Ti4NbRh3 [P4/mmm]; DFT-r2SCAN; Ti 3d projected DOS at the Fermi level (states/eV per Ti atom) 1.05; Nb 4d projected DOS at the Fermi level (states/eV per Nb atom) 0.96; Rh 4d projected DOS at the Fermi level (states/eV per Rh atom) 0.56
Cu₂Ni₄Y₃ [C2/m]; DFT-r2SCAN; ε″ (interband, 3 eV) 12; ε″ (interband, 5 eV) 5.8
SiSnTe₃ [P3̄1m]; DFT-HSE06; calculated energy band gap 0.00 eV
LaN₃Rh [Cmmm]; DFT-r2SCAN; electron occupation of the 5d subshell per lanthanum atom 1.5; centroid of the occupied La 5d PDOS (E_F = 0) -3.01 eV; electron occupation of the 4f subshell per lanthanum atom 0.2; centroid of the occupied La 4f PDOS (E_F = 0) -2.12 eV; electron occupation of the 4d subshell per rhodium atom 7.7; centroid of the occupied Rh 4d PDOS (E_F = 0) -2.59 eV